{"formula": "bare AlN(10-10) surface", "case": "ordered monolayer of the phosphonic acid C18H39O3P (R-PO(OH)2 → RPO3H* + H*, R = octadecyl, H* on a surface anion)", "xc": "BEEF-vdW on rev-vdW-DF2 geometries", "remark": "this kind of calculation missed its lab check; at one density or more, protons moved, so the layer isn't quite the equation's product; at one density or more, the molecules pull a cation off the surface, and may etch it", "packing density with the lowest energy per molecule (out of 2.59, 3.24 and 4.32) [molecules/nm²]": 2.59}
{"formula": "t-KNbO3(001) (space group P4mm) between TiN(001) electrodes in short circuit", "case": "16 cation planes thick, ending in NbO2 below and KO above, rock-salt TiN strained to fit the film, started as one domain, polarized away from the top interface", "xc": "TASK on r²SCAN+rVV10 geometries", "remark": "the same calculation in HSE06 missed its lab check; the electrode is strained by up to 6.0%; sensitive to the k-mesh; carriers spilled into the film in r2SCAN+rVV10, so barriers and fields reflect a pinned band edge, not the interface", "electron barrier (interface that the polarization points away from) [eV]": -0.38, "electron barrier (interface that the polarization points toward) [eV]": -0.29, "hole barrier (interface that the polarization points away from) [eV]": 2.83, "hole barrier (interface that the polarization points toward) [eV]": 2.73}
{"formula": "low-cristobalite SiO2(101) with 4.9 single silanol groups per square nanometre", "case": "reaction O-Sb(OEt)2* + Sb(SiMe3)3 → O-Sb(OEt)(Sb(SiMe3)2)* + SiMe3(OEt) (ligand swap with a co-reactant; following O-H* + Sb(OEt)3 → O-Sb(OEt)2* + EtOH; the grafted Sb is bonded to one O of the surface), 1.63 nm² surface cell", "xc": "HSE06-D3(BJ)//r²SCAN+rVV10", "remark": "not checked against measurements", "activation barrier (from the adsorbed state) [eV]": 1.36, "transition-state energy (relative to the separated reactants) [eV]": 0.28, "reverse barrier (from the adsorbed products) [eV]": 0.94}
{"formula": "YAG garnet", "case": "point defect Se(O)", "xc": "DD-RSH-CAM", "remark": "a further charge may be stable", "lowest stable charge [e]": 0.00}
{"formula": "zinc-blende Si0.5Ge0.5", "sg": "F-43m", "case": "F(i)-O(i) associate, an ordered alloy, charge 0, spin 1/2, about Cs symmetry, nucleus: F with 1 Si at 1.69 Å, part of the defect, 4.48 Å from the atom with the most spin", "xc": "HSE06", "remark": "this charge is never the stable one; sensitive to the k-mesh; in a test radical the isotropic part was over 25% off the all-electron value", "principal ¹⁹F hyperfine value (smallest in size) [MHz]": 5.55, "principal ¹⁹F hyperfine value (middle in size) [MHz]": 5.80, "principal ¹⁹F hyperfine value (largest in size) [MHz]": 59.4, "core-polarization part of the isotropic ¹⁹F hyperfine coupling [MHz]": -11.9}
{"formula": "amorphous In-Zn-O with In:Zn = 1:5", "case": "O atom (bonded to 2 In and 2 Zn; 2.84 Å from the defect) at an O vacancy (charge 0; the missing O was bonded to 2 In and 2 Zn; nearest metals In at 1.2 Å, Zn at 2.0 Å, In at 2.5 Å, Zn at 2.7 Å and Zn at 3.6 Å)", "xc": "LAK on r²SCAN geometries", "remark": "such values missed their lab check; a learned potential made the glass", "quadrupole coupling C_Q of ¹⁷O [MHz]": -3.05}
{"formula": "aqueous half-reaction [Ru(NH3)2(H2O)4]⁴⁺ + e⁻ ⇌ [Ru(NH3)2(H2O)4]³⁺", "xc": "r²SCAN-D4/SMD//B3LYP-D4 with no outer waters and a literature proton hydration energy", "remark": "the same calculation in ωB97M-V/SMD missed its lab check; the method's mean absolute error on like measurements is 0.26 V", "standard reduction potential vs SHE [V]": 2.24}
{"formula": "otherwise clean Ge(001)-(2×1) surface", "case": "reaction SbH* → Sb* + H* (decomposition of an adsorbed fragment; the group's H moves to a surface Ge atom that is three or more bonds from its site) bridging neighbouring atoms of two dimers in one row (Ge and Ge), 2.56 nm² surface cell", "xc": "r²SCAN+rVV10", "zero-point correction to the activation barrier [eV]": -0.10, "zero-point correction to the reaction energy [eV]": 0.02}